Relaxed structures from a DFT study of Ru on Se's site in free-standing monolayer 2H-MoSe2

They can include metastable forms and reference structures, such as a clean host or a free molecule. Learned potentials proposed many of the starting structures, and made any amorphous part.

A slab (Mo36RuSe71, charge -1, net moment 1 μB), relaxed in HSE06:
108
Lattice="19.6876 0 0 -9.8438 17.05 0 0 0 19" pbc="T T F"
Se 0 1.901 7.8
Se 3.319 1.888 7.806
Se 16.37 1.889 7.807
Se -1.651 4.753 7.821
Se 1.651 4.753 7.82
Se -8.193 16.094 7.831
Se 8.193 16.094 7.831
Se 6.575 1.893 7.879
Se 9.844 1.893 7.894
Se 13.113 1.894 7.88
Se 4.929 4.741 7.879
Se 8.206 4.738 7.896
Se 11.482 4.738 7.896
Se 14.759 4.741 7.879
Se -3.284 7.585 7.886
Se 0 7.579 7.884
Se 3.285 7.585 7.886
Se 6.564 7.584 7.9
Se 9.844 7.583 7.905
Se 13.124 7.584 7.9
Se -4.923 10.421 7.902
Se -1.64 10.419 7.896
Se 1.64 10.418 7.897
Se 4.923 10.421 7.902
Se 8.203 10.424 7.904
Se 11.484 10.424 7.904
Se -6.562 13.259 7.889
Se -3.277 13.255 7.893
Se 0 13.255 7.897
Se 3.277 13.255 7.894
Se 6.562 13.259 7.889
Se 9.844 13.265 7.888
Se -4.904 16.093 7.868
Se -1.634 16.097 7.888
Se 1.635 16.097 7.889
Se 4.905 16.093 7.868
Mo 1.672 2.83 9.427
Mo 18.017 2.829 9.429
Mo 0 0.033 9.451
Mo 3.287 0.009 9.49
Mo 6.566 -0.001 9.529
Mo 13.122 -0.001 9.529
Mo 16.4 0.009 9.49
Mo 4.92 2.836 9.511
Mo 8.203 2.84 9.541
Mo 11.486 2.84 9.541
Mo 14.768 2.836 9.512
Mo -3.275 5.678 9.516
Mo 0 5.657 9.498
Mo 3.275 5.677 9.516
Mo 6.562 5.683 9.541
Mo 9.844 5.684 9.549
Mo 13.126 5.684 9.541
Mo -4.919 8.524 9.548
Mo -1.641 8.519 9.539
Mo 1.641 8.519 9.539
Mo 4.919 8.524 9.548
Mo -6.562 11.374 9.55
Mo -3.279 11.365 9.548
Mo 0 11.362 9.547
Mo 3.279 11.365 9.548
Mo 6.562 11.374 9.55
Mo 9.844 11.377 9.549
Mo -8.203 14.225 9.523
Mo -4.921 14.21 9.534
Mo -1.64 14.206 9.543
Mo 1.64 14.206 9.544
Mo 4.921 14.21 9.534
Mo 8.203 14.225 9.523
Mo 0 17.047 9.541
Mo 8.202 8.53 9.553
Mo 11.485 8.53 9.553
Se 3.218 1.892 11.14
Se 16.47 1.892 11.141
Se -1.613 4.653 11.136
Se 1.613 4.652 11.136
Se -8.23 16.185 11.138
Se 8.23 16.186 11.139
Ru 0 1.87 11.198
Se 6.545 1.894 11.178
Se 9.844 1.892 11.191
Se 13.144 1.894 11.178
Se 4.907 4.724 11.171
Se 8.198 4.733 11.193
Se 11.49 4.733 11.194
Se 14.781 4.724 11.171
Se 0 7.539 11.17
Se -3.271 7.555 11.186
Se 3.272 7.554 11.186
Se 6.558 7.574 11.197
Se 9.844 7.579 11.2
Se 13.13 7.574 11.197
Se -4.92 10.421 11.198
Se -1.639 10.409 11.195
Se 1.639 10.408 11.195
Se 4.92 10.42 11.198
Se 8.203 10.43 11.2
Se 11.484 10.43 11.2
Se -6.572 13.286 11.186
Se -3.285 13.265 11.192
Se 0 13.26 11.194
Se 3.285 13.265 11.192
Se 6.572 13.286 11.186
Se 9.844 13.292 11.181
Se -4.937 16.117 11.165
Se -1.645 16.105 11.188
Se 1.646 16.105 11.189
Se 4.937 16.117 11.166

A slab (Mo36RuSe71, charge -2), relaxed in r2SCAN+rVV10:
108
Lattice="19.822 0 0 -9.911 17.1663 0 0 0 19" pbc="T T F"
Se 1.665 4.931 7.709
Se 8.127 16.12 7.711
Se 0.051 1.878 7.812
Se 3.312 7.702 7.85
Se 3.35 1.877 7.889
Se 6.62 1.899 7.947
Se 13.234 1.909 7.929
Se 16.559 1.905 7.883
Se -1.631 4.735 7.882
Se 14.899 4.749 7.94
Se 4.967 4.756 7.901
Se 8.281 4.756 7.929
Se 11.59 4.757 7.945
Se -3.296 7.611 7.929
Se 6.62 7.628 7.893
Se 9.935 7.615 7.926
Se 13.238 7.611 7.945
Se -0.018 7.672 7.884
Se -1.669 10.507 7.927
Se 1.627 10.523 7.89
Se 4.939 10.5 7.88
Se 8.266 10.479 7.893
Se 11.584 10.476 7.929
Se -6.594 13.344 7.947
Se 6.549 13.308 7.85
Se 9.927 13.346 7.901
Se -0.027 13.367 7.931
Se 3.264 13.357 7.89
Se -8.212 16.186 7.89
Se 1.629 16.219 7.927
Se 4.911 16.207 7.884
Se 9.923 1.906 7.953
Se -4.949 10.48 7.952
Se -3.314 13.359 7.959
Se -4.952 16.21 7.972
Se -1.663 16.218 7.96
Mo 1.73 3.074 9.394
Mo 9.766 16.993 9.395
Mo -1.554 2.805 9.51
Mo 0.031 5.735 9.499
Mo 3.287 5.806 9.487
Mo 1.657 8.615 9.532
Mo 4.955 8.601 9.535
Mo 6.591 11.435 9.535
Mo 3.288 11.453 9.547
Mo 4.931 14.285 9.532
Mo 8.18 14.277 9.488
Mo 6.613 17.133 9.5
Mo 6.607 0 9.623
Mo 4.948 2.849 9.57
Mo 14.916 2.83 9.574
Mo 8.265 2.862 9.6
Mo 11.59 2.854 9.601
Mo -3.253 5.695 9.574
Mo 6.614 5.73 9.553
Mo 9.928 5.715 9.589
Mo 13.245 5.704 9.6
Mo -4.936 8.563 9.6
Mo -1.653 8.592 9.571
Mo 8.264 8.58 9.557
Mo 11.577 8.571 9.589
Mo -6.605 11.438 9.6
Mo -3.301 11.445 9.605
Mo 9.908 11.433 9.553
Mo -0.007 11.455 9.576
Mo -8.254 14.315 9.57
Mo -4.956 14.305 9.623
Mo -1.656 14.308 9.61
Mo 1.639 14.307 9.576
Mo -6.584 17.151 9.637
Mo 0.001 17.164 9.605
Mo 3.296 17.163 9.571
Ru 0.726 1.493 10.732
Se 13.264 1.891 11.24
Se 16.662 1.858 11.185
Se -1.538 4.67 11.185
Se 14.929 4.732 11.237
Se 1.662 4.821 11.162
Se 4.919 4.803 11.171
Se 8.251 4.783 11.235
Se -3.265 7.595 11.24
Se 0.019 7.622 11.183
Se 6.598 7.637 11.203
Se 9.908 7.63 11.233
Se 3.302 7.658 11.188
Se -1.641 10.484 11.243
Se 1.654 10.494 11.212
Se 4.948 10.495 11.197
Se 8.247 10.493 11.203
Se 11.546 10.489 11.235
Se 0.005 13.349 11.246
Se 3.302 13.348 11.212
Se 6.582 13.339 11.188
Se 9.862 13.363 11.172
Se 1.663 16.207 11.243
Se 4.972 16.2 11.183
Se 8.219 16.177 11.162
Se 3.249 1.945 11.275
Se 6.591 1.929 11.256
Se 9.924 1.911 11.255
Se 11.584 4.762 11.253
Se 13.231 7.614 11.253
Se -4.952 10.476 11.255
Se -3.304 13.345 11.271
Se -6.635 13.354 11.255
Se -8.322 16.239 11.274
Se -4.944 16.206 11.291
Se -1.647 16.216 11.271

A slab (Mo36RuSe71, charge -2), relaxed in r2SCAN+rVV10:
108
Lattice="19.822 0 0 -9.911 17.1663 0 0 0 19" pbc="T T F"
Se 0 1.913 7.793
Se 3.342 1.895 7.811
Se 16.479 1.896 7.81
Se -1.666 4.802 7.793
Se 1.665 4.8 7.796
Se 6.622 1.9 7.877
Se 9.911 1.901 7.892
Se 13.2 1.9 7.876
Se 4.96 4.769 7.872
Se 8.261 4.766 7.892
Se 11.56 4.766 7.892
Se 14.861 4.77 7.871
Se -3.307 7.645 7.869
Se 3.306 7.644 7.87
Se 6.607 7.632 7.892
Se 9.91 7.631 7.899
Se 13.214 7.633 7.891
Se 0 7.65 7.858
Se -4.953 10.494 7.893
Se -1.652 10.5 7.883
Se 1.652 10.5 7.883
Se 4.953 10.494 7.894
Se 8.256 10.492 7.899
Se 11.565 10.492 7.899
Se -6.598 13.346 7.884
Se 6.599 13.346 7.884
Se 9.911 13.349 7.891
Se -3.3 13.351 7.89
Se 0 13.352 7.891
Se 3.3 13.351 7.891
Se -8.269 16.198 7.864
Se -4.954 16.204 7.879
Se -1.65 16.207 7.888
Se 1.65 16.207 7.888
Se 4.955 16.204 7.879
Se 8.27 16.199 7.865
Mo 1.687 2.878 9.421
Mo 18.133 2.882 9.417
Mo 3.318 0.012 9.526
Mo 16.504 0.013 9.525
Mo 4.958 2.851 9.513
Mo 8.259 2.855 9.546
Mo 11.563 2.855 9.546
Mo 14.864 2.852 9.512
Mo -3.292 5.728 9.505
Mo -0.001 5.727 9.486
Mo 3.291 5.727 9.507
Mo 6.604 5.721 9.54
Mo 13.217 5.721 9.54
Mo -4.949 8.582 9.543
Mo -1.652 8.588 9.528
Mo 1.651 8.587 9.529
Mo 4.948 8.582 9.544
Mo -3.298 11.445 9.547
Mo 0 11.444 9.544
Mo 3.297 11.445 9.548
Mo -8.246 14.285 9.534
Mo -4.951 14.3 9.544
Mo -1.65 14.303 9.548
Mo 1.65 14.303 9.548
Mo 4.951 14.301 9.545
Mo 8.246 14.285 9.534
Mo -3.301 17.161 9.539
Mo 0 17.16 9.547
Mo 3.301 17.162 9.539
Mo 0.002 0.089 9.573
Mo 9.911 5.72 9.551
Mo 8.256 8.583 9.553
Mo 11.565 8.583 9.553
Mo -6.6 11.447 9.552
Mo 6.599 11.447 9.552
Mo 9.911 11.443 9.552
Ru 0 1.849 11.041
Se -1.615 4.706 11.136
Se 1.612 4.705 11.137
Se 3.234 1.921 11.153
Se 6.588 1.906 11.191
Se 9.911 1.903 11.202
Se 13.234 1.907 11.191
Se 16.589 1.923 11.151
Se 4.931 4.759 11.174
Se 8.252 4.764 11.201
Se 11.57 4.764 11.2
Se 14.89 4.76 11.173
Se -3.288 7.61 11.185
Se -0.001 7.609 11.169
Se 3.287 7.61 11.186
Se 6.597 7.624 11.201
Se 9.911 7.628 11.206
Se 13.224 7.624 11.201
Se -4.948 10.487 11.203
Se -1.648 10.482 11.198
Se 1.648 10.482 11.198
Se 4.947 10.487 11.204
Se 8.256 10.493 11.207
Se 11.566 10.493 11.207
Se 0 13.349 11.204
Se -6.606 13.359 11.207
Se -3.302 13.352 11.205
Se 3.302 13.352 11.205
Se 6.606 13.359 11.207
Se 9.911 13.363 11.196
Se -8.268 16.245 11.192
Se -4.962 16.22 11.192
Se -1.656 16.212 11.202
Se 1.656 16.212 11.202
Se 4.962 16.221 11.191
Se 8.269 16.246 11.192

A slab (Mo36RuSe71, charge -2, net moment 2 μB), relaxed in r2SCAN+rVV10:
108
Lattice="19.822 0 0 -9.911 17.1663 0 0 0 19" pbc="T T F"
Se 3.443 1.845 7.729
Se 16.381 1.846 7.729
Se 0.001 1.964 7.831
Se 6.669 1.882 7.852
Se 9.911 1.886 7.874
Se 13.154 1.882 7.852
Se -1.662 4.802 7.883
Se 1.661 4.8 7.884
Se 4.965 4.787 7.887
Se 8.27 4.78 7.885
Se 11.552 4.781 7.885
Se 14.857 4.788 7.886
Se -3.308 7.638 7.939
Se 3.308 7.636 7.941
Se 6.612 7.658 7.922
Se 9.911 7.66 7.92
Se 13.21 7.658 7.922
Se -4.961 10.5 7.946
Se 4.962 10.499 7.947
Se 8.265 10.524 7.941
Se 11.558 10.524 7.941
Se -3.298 13.323 7.924
Se 0.001 13.311 7.928
Se 3.299 13.322 7.924
Se -6.618 13.369 7.929
Se 6.619 13.369 7.929
Se 9.912 13.393 7.941
Se -8.276 16.248 7.883
Se -4.928 16.176 7.88
Se -1.637 16.172 7.887
Se 1.638 16.172 7.887
Se 4.929 16.176 7.88
Se 8.277 16.248 7.883
Se 0 7.584 7.987
Se -1.649 10.465 7.952
Se 1.65 10.464 7.952
Mo 1.869 2.821 9.419
Mo 17.954 2.823 9.417
Mo 3.337 0.017 9.503
Mo 16.486 0.017 9.502
Mo 0.001 0.102 9.518
Mo 5.02 2.83 9.49
Mo 14.805 2.831 9.489
Mo 8.279 2.856 9.529
Mo 11.543 2.856 9.529
Mo 6.624 5.723 9.546
Mo 13.198 5.724 9.545
Mo 0.001 17.145 9.541
Mo -3.277 17.151 9.529
Mo 3.278 17.151 9.529
Mo 0 5.653 9.628
Mo 3.309 5.71 9.561
Mo 9.911 5.729 9.55
Mo 16.513 5.712 9.56
Mo -1.66 8.57 9.614
Mo 1.659 8.569 9.615
Mo 4.963 8.587 9.594
Mo 8.264 8.606 9.584
Mo 11.558 8.606 9.584
Mo 14.86 8.588 9.594
Mo -3.3 11.436 9.6
Mo 0 11.422 9.604
Mo 3.3 11.436 9.6
Mo -6.613 11.469 9.596
Mo 6.614 11.469 9.597
Mo 9.912 11.482 9.598
Mo -4.944 14.302 9.568
Mo -1.647 14.288 9.571
Mo 1.648 14.288 9.571
Mo 4.944 14.302 9.568
Mo -8.257 14.366 9.576
Mo 8.258 14.366 9.576
Ru 0.006 2.614 10.807
Se 3.372 1.889 11.166
Se 6.635 1.895 11.179
Se 9.912 1.896 11.191
Se 13.189 1.896 11.179
Se 16.452 1.89 11.165
Se 4.981 4.729 11.175
Se 14.842 4.73 11.174
Se 8.267 4.758 11.197
Se 11.556 4.758 11.197
Se -3.318 7.597 11.249
Se 3.318 7.596 11.249
Se 6.62 7.617 11.229
Se 9.911 7.628 11.226
Se 13.202 7.617 11.228
Se 8.264 10.514 11.249
Se 11.558 10.514 11.249
Se 0.001 13.345 11.239
Se -6.614 13.4 11.237
Se -3.301 13.356 11.238
Se 3.302 13.356 11.238
Se 6.615 13.401 11.237
Se 9.912 13.421 11.236
Se -4.948 16.228 11.185
Se -1.647 16.209 11.207
Se 1.648 16.209 11.207
Se 4.949 16.229 11.185
Se -8.278 16.355 11.192
Se 8.279 16.355 11.192
Se -1.687 4.668 11.267
Se 1.687 4.67 11.271
Se 0 7.586 11.259
Se -4.964 10.497 11.251
Se -1.655 10.477 11.265
Se 1.656 10.477 11.265
Se 4.965 10.496 11.251

A slab (Mo36RuSe71, charge -2, net moment 4 μB), relaxed in r2SCAN+rVV10:
108
Lattice="19.822 0 0 -9.911 17.1663 0 0 0 19" pbc="T T F"
Se -0.001 1.909 7.766
Se 3.337 1.893 7.82
Se 16.484 1.892 7.817
Se -1.655 4.807 7.815
Se 1.655 4.805 7.825
Se -8.227 16.192 7.815
Se 8.228 16.191 7.822
Se 6.617 1.907 7.898
Se 9.911 1.909 7.915
Se 13.204 1.906 7.897
Se 4.957 4.769 7.897
Se 8.261 4.77 7.92
Se 11.561 4.77 7.918
Se 14.864 4.771 7.895
Se -3.307 7.64 7.897
Se 3.309 7.639 7.898
Se 6.609 7.631 7.92
Se 9.911 7.63 7.926
Se 13.213 7.632 7.918
Se 0 7.662 7.874
Se -4.956 10.491 7.915
Se -1.651 10.5 7.903
Se 1.655 10.5 7.905
Se 4.958 10.49 7.916
Se 8.26 10.489 7.919
Se 11.563 10.49 7.919
Se -6.601 13.345 7.898
Se -3.293 13.345 7.902
Se 3.298 13.346 7.905
Se 6.601 13.343 7.897
Se 0.003 13.352 7.907
Se 9.912 13.35 7.896
Se -4.92 16.193 7.866
Se -1.639 16.209 7.903
Se 1.645 16.209 7.904
Se 4.931 16.199 7.878
Mo 1.652 2.856 9.419
Mo 18.155 2.874 9.411
Mo -9.904 17.16 9.412
Mo 16.514 -0.001 9.501
Mo 4.94 2.845 9.53
Mo 14.88 2.847 9.528
Mo -3.283 5.717 9.529
Mo -0.001 5.734 9.501
Mo 3.285 5.719 9.53
Mo -1.647 8.59 9.548
Mo 1.648 8.588 9.549
Mo -8.253 14.329 9.529
Mo -4.945 14.307 9.546
Mo 4.951 14.307 9.55
Mo 8.253 14.324 9.529
Mo -6.584 17.154 9.497
Mo -3.3 17.158 9.546
Mo 3.302 17.161 9.549
Mo 8.256 2.859 9.569
Mo 11.567 2.86 9.568
Mo 6.6 5.718 9.565
Mo 9.911 5.721 9.578
Mo 13.222 5.719 9.563
Mo -4.951 8.581 9.568
Mo 4.953 8.582 9.569
Mo 8.258 8.585 9.579
Mo 11.565 8.585 9.578
Mo -6.607 11.45 9.568
Mo -3.298 11.446 9.564
Mo 0.001 11.446 9.562
Mo 3.303 11.446 9.566
Mo 6.608 11.449 9.569
Mo 9.912 11.454 9.564
Mo -1.648 14.304 9.561
Mo 1.653 14.306 9.562
Mo 0.003 17.164 9.565
Se 3.206 1.884 11.147
Se 16.612 1.903 11.15
Se 1.592 4.693 11.144
Se -8.289 16.311 11.15
Se 8.3 16.299 11.144
Ru 0.03 1.901 11.23
Se 6.58 1.9 11.204
Se 9.912 1.905 11.222
Se 13.243 1.903 11.205
Se -1.595 4.691 11.153
Se 4.921 4.748 11.192
Se 8.248 4.764 11.226
Se 11.575 4.765 11.225
Se 14.9 4.751 11.189
Se -3.284 7.609 11.204
Se 0 7.613 11.187
Se 3.285 7.609 11.206
Se 6.599 7.622 11.226
Se 9.912 7.63 11.234
Se 13.225 7.623 11.225
Se -4.952 10.493 11.221
Se -1.649 10.486 11.215
Se 1.651 10.485 11.216
Se 4.954 10.492 11.223
Se 8.262 10.503 11.226
Se 11.562 10.504 11.225
Se -6.614 13.381 11.203
Se -3.305 13.356 11.214
Se 0.002 13.352 11.217
Se 3.309 13.357 11.216
Se 6.617 13.379 11.206
Se 9.913 13.393 11.19
Se -4.963 16.218 11.188
Se -1.655 16.214 11.214
Se 1.659 16.215 11.216
Se 4.974 16.224 11.186

A slab (Mo36RuSe71, charge -2), relaxed in HSE06:
108
Lattice="19.6876 0 0 -9.8438 17.05 0 0 0 19" pbc="T T F"
Se 1.652 4.903 7.717
Se 8.064 16.009 7.717
Se 0.053 1.863 7.832
Se 3.326 1.867 7.898
Se 6.575 1.886 7.949
Se 13.142 1.897 7.931
Se 16.443 1.894 7.885
Se -1.622 4.705 7.884
Se 4.931 4.726 7.907
Se 8.223 4.725 7.931
Se 11.509 4.727 7.946
Se 14.795 4.719 7.942
Se -3.276 7.562 7.931
Se -0.02 7.622 7.888
Se 6.572 7.579 7.896
Se 9.865 7.565 7.929
Se 13.145 7.561 7.946
Se 3.287 7.654 7.854
Se -1.659 10.438 7.93
Se 4.903 10.43 7.885
Se 8.207 10.41 7.896
Se 11.504 10.407 7.931
Se 1.614 10.454 7.894
Se 6.5 13.218 7.855
Se -6.549 13.254 7.95
Se -0.028 13.277 7.935
Se 3.239 13.267 7.894
Se 9.857 13.257 7.906
Se -8.157 16.076 7.898
Se 1.616 16.11 7.93
Se 4.874 16.098 7.888
Se 9.854 1.894 7.955
Se -4.917 10.411 7.954
Se -3.292 13.269 7.963
Se -4.918 16.1 7.974
Se -1.653 16.108 7.963
Mo 1.717 3.062 9.399
Mo 9.691 16.874 9.398
Mo -1.553 2.792 9.503
Mo 0.028 5.7 9.497
Mo 6.569 5.694 9.549
Mo 3.263 5.771 9.486
Mo 4.92 8.546 9.532
Mo 1.643 8.56 9.529
Mo 3.263 11.377 9.544
Mo 6.544 11.358 9.532
Mo 9.838 11.355 9.55
Mo 4.893 14.189 9.529
Mo 8.119 14.18 9.487
Mo 6.563 17.017 9.497
Mo 6.563 0 9.619
Mo 9.843 -0.001 9.601
Mo 4.917 2.833 9.566
Mo 8.209 2.844 9.595
Mo 11.509 2.837 9.595
Mo 14.811 2.813 9.569
Mo -3.234 5.658 9.568
Mo 9.858 5.677 9.584
Mo 13.152 5.668 9.594
Mo -4.906 8.506 9.595
Mo -1.644 8.537 9.567
Mo 8.205 8.523 9.553
Mo 11.496 8.515 9.584
Mo -3.281 11.368 9.601
Mo -0.01 11.378 9.573
Mo 13.126 11.36 9.595
Mo -8.199 14.215 9.567
Mo -4.922 14.207 9.619
Mo -1.647 14.212 9.607
Mo 1.626 14.211 9.573
Mo -6.534 17.032 9.635
Mo 3.27 17.047 9.567
Ru 0.731 1.472 10.723
Se 16.544 1.847 11.173
Se 6.548 1.917 11.245
Se 9.856 1.9 11.243
Se 13.171 1.881 11.228
Se -1.531 4.641 11.173
Se 11.503 4.731 11.24
Se 14.823 4.703 11.224
Se 1.649 4.799 11.156
Se 4.885 4.774 11.16
Se 8.193 4.752 11.224
Se -3.246 7.545 11.228
Se 0.015 7.573 11.173
Se 3.278 7.61 11.179
Se 6.552 7.588 11.192
Se 9.839 7.58 11.22
Se 13.138 7.564 11.24
Se -4.92 10.406 11.243
Se -1.633 10.414 11.232
Se 1.64 10.425 11.203
Se 4.912 10.425 11.187
Se 8.189 10.423 11.192
Se 11.466 10.419 11.224
Se 6.534 13.248 11.179
Se -6.589 13.261 11.245
Se 0.003 13.259 11.236
Se 3.277 13.259 11.203
Se 9.792 13.272 11.161
Se 1.65 16.099 11.233
Se 4.934 16.092 11.173
Se 8.153 16.064 11.156
Se 3.231 1.939 11.257
Se -3.282 13.255 11.26
Se -8.269 16.122 11.257
Se -4.908 16.094 11.283
Se -1.636 16.107 11.26

A slab (Mo36RuSe71, charge +1, net moment 3 μB), relaxed in rev-vdW-DF2:
108
Lattice="19.8217 0 0 -9.9108 17.1661 0 0 0 19" pbc="T T F"
Se 0 1.907 7.739
Se 3.325 1.904 7.83
Se 16.496 1.904 7.831
Se -1.66 4.789 7.83
Se 1.659 4.789 7.829
Se -8.245 16.195 7.831
Se 8.244 16.195 7.831
Se 6.615 1.913 7.894
Se 9.911 1.912 7.908
Se 13.207 1.913 7.895
Se 4.962 4.772 7.888
Se 8.262 4.771 7.908
Se 11.56 4.771 7.908
Se 14.859 4.772 7.89
Se -3.313 7.633 7.895
Se 3.312 7.633 7.894
Se 6.612 7.631 7.908
Se 9.911 7.629 7.913
Se 13.21 7.63 7.909
Se -0.001 7.651 7.878
Se -4.96 10.488 7.908
Se -1.656 10.494 7.901
Se 1.655 10.494 7.9
Se 4.96 10.488 7.907
Se 8.26 10.486 7.908
Se 11.561 10.486 7.909
Se -6.609 13.342 7.895
Se -3.303 13.346 7.901
Se 3.302 13.347 7.901
Se 6.608 13.342 7.895
Se 9.911 13.343 7.89
Se 0 13.351 7.904
Se -4.937 16.201 7.879
Se -1.647 16.214 7.901
Se 1.647 16.214 7.901
Se 4.936 16.202 7.88
Mo 0 0.037 9.459
Mo 3.295 0.005 9.517
Mo 16.526 0.005 9.517
Mo -1.618 2.842 9.459
Mo 1.619 2.842 9.458
Mo 4.939 2.859 9.55
Mo 0 5.712 9.516
Mo 3.294 5.709 9.549
Mo 6.604 0.005 9.565
Mo 9.911 0.003 9.578
Mo 13.218 0.005 9.565
Mo 8.255 2.864 9.579
Mo 11.567 2.864 9.58
Mo 14.883 2.859 9.551
Mo -3.294 5.708 9.55
Mo 6.604 5.72 9.577
Mo 9.911 5.723 9.586
Mo 13.217 5.72 9.578
Mo -1.654 8.578 9.565
Mo 1.654 8.578 9.564
Mo 4.956 8.578 9.579
Mo 8.26 8.583 9.586
Mo 11.562 8.583 9.586
Mo 14.866 8.578 9.58
Mo -3.306 11.442 9.578
Mo 0 11.441 9.575
Mo 3.306 11.442 9.577
Mo 6.611 11.446 9.58
Mo 9.911 11.447 9.578
Mo 13.21 11.446 9.58
Mo -8.266 14.32 9.551
Mo -4.961 14.306 9.565
Mo -1.655 14.307 9.575
Mo 1.654 14.307 9.575
Mo 4.961 14.306 9.565
Mo 8.265 14.32 9.551
Ru 0.002 1.906 11.206
Se 3.231 1.899 11.192
Se 6.584 1.91 11.238
Se 13.237 1.91 11.239
Se 16.591 1.898 11.192
Se -1.607 4.71 11.191
Se 1.608 4.71 11.19
Se 4.939 4.759 11.233
Se 14.883 4.759 11.234
Se -3.294 7.608 11.239
Se 0 7.606 11.219
Se 3.294 7.608 11.238
Se -1.652 10.482 11.246
Se 1.652 10.482 11.245
Se -6.621 13.37 11.239
Se -3.311 13.355 11.246
Se 0 13.351 11.247
Se 3.311 13.355 11.246
Se 6.621 13.369 11.239
Se 9.911 13.37 11.234
Se -4.976 16.224 11.22
Se -1.659 16.217 11.246
Se 1.658 16.217 11.246
Se 4.976 16.224 11.22
Se -8.287 16.28 11.192
Se 8.287 16.279 11.192
Se 9.911 1.909 11.252
Se 8.253 4.767 11.255
Se 11.568 4.767 11.256
Se 6.603 7.625 11.255
Se 9.911 7.629 11.261
Se 13.218 7.625 11.256
Se -4.957 10.489 11.253
Se 4.957 10.489 11.252
Se 8.261 10.495 11.256
Se 11.561 10.495 11.256

A slab (Mo36RuSe71, net moment 2 μB), relaxed in rev-vdW-DF2:
108
Lattice="19.8217 0 0 -9.9108 17.1661 0 0 0 19" pbc="T T F"
Se 0 1.906 7.731
Se 3.321 1.907 7.819
Se 16.502 1.908 7.817
Se -1.661 4.783 7.82
Se 1.658 4.783 7.829
Se -8.25 16.198 7.823
Se 8.251 16.2 7.83
Se 6.611 1.913 7.894
Se 9.911 1.912 7.908
Se 13.21 1.913 7.893
Se 4.959 4.771 7.89
Se 8.259 4.771 7.913
Se 11.559 4.771 7.911
Se 14.86 4.772 7.887
Se -3.31 7.633 7.893
Se -0.001 7.644 7.878
Se 3.31 7.632 7.896
Se 6.609 7.631 7.915
Se 9.909 7.631 7.92
Se 13.21 7.632 7.911
Se -4.959 10.489 7.909
Se -1.653 10.493 7.899
Se 1.656 10.492 7.901
Se 4.959 10.488 7.912
Se 8.259 10.489 7.915
Se 11.56 10.489 7.913
Se -6.61 13.345 7.894
Se -3.3 13.345 7.897
Se 0.003 13.349 7.902
Se 3.304 13.346 7.901
Se 6.608 13.345 7.896
Se 9.91 13.348 7.889
Se -4.933 16.2 7.864
Se -1.644 16.212 7.896
Se 1.648 16.212 7.898
Se 4.94 16.205 7.874
Mo 0.008 0.062 9.446
Mo -1.62 2.841 9.444
Mo 1.61 2.825 9.443
Mo 3.305 0 9.506
Mo 16.527 0.01 9.511
Mo 4.932 2.855 9.546
Mo 14.888 2.858 9.544
Mo -3.291 5.707 9.544
Mo -0.004 5.705 9.513
Mo 3.29 5.707 9.547
Mo -8.265 14.327 9.546
Mo 8.265 14.325 9.547
Mo 6.605 0 9.558
Mo 9.912 0 9.574
Mo 13.218 0.003 9.561
Mo 8.253 2.861 9.579
Mo 11.568 2.861 9.579
Mo 6.6 5.718 9.581
Mo 9.91 5.722 9.589
Mo 13.219 5.72 9.577
Mo -4.953 8.579 9.579
Mo -1.653 8.578 9.562
Mo 1.651 8.576 9.564
Mo 4.951 8.579 9.583
Mo 8.257 8.584 9.591
Mo 11.563 8.585 9.589
Mo -6.609 11.45 9.58
Mo -3.303 11.443 9.575
Mo 0.001 11.441 9.574
Mo 3.305 11.443 9.579
Mo 6.609 11.45 9.583
Mo 9.911 11.453 9.581
Mo -4.957 14.308 9.558
Mo -1.652 14.305 9.571
Mo 1.655 14.306 9.573
Mo 4.96 14.31 9.563
Se 3.205 1.888 11.179
Se 6.576 1.905 11.233
Se 9.911 1.906 11.249
Se 13.245 1.909 11.233
Se 16.613 1.904 11.185
Se -1.606 4.687 11.183
Se 1.598 4.684 11.175
Se 4.929 4.751 11.232
Se 14.889 4.755 11.228
Se -3.29 7.603 11.234
Se -0.002 7.596 11.215
Se 3.288 7.602 11.238
Se -4.954 10.491 11.25
Se -1.651 10.481 11.243
Se 1.65 10.48 11.245
Se -6.62 13.379 11.233
Se -3.31 13.357 11.24
Se 0.001 13.351 11.244
Se 3.312 13.358 11.244
Se 6.623 13.379 11.238
Se 9.912 13.384 11.233
Se -4.974 16.224 11.213
Se -1.659 16.216 11.24
Se 1.661 16.217 11.242
Se 4.981 16.23 11.215
Se -8.291 16.308 11.176
Se 8.301 16.304 11.173
Ru 0.012 1.898 11.269
Se 8.251 4.764 11.256
Se 11.57 4.765 11.254
Se 6.599 7.624 11.258
Se 9.911 7.63 11.263
Se 13.221 7.625 11.255
Se 4.954 10.491 11.254
Se 8.26 10.501 11.258
Se 11.563 10.501 11.256
